Simulation summary

ZrSnBr$_8$ (P2, monoclinic) was studied in B3LYP+SOC, where its theoretical smallest direct gap equals 3.059 eV.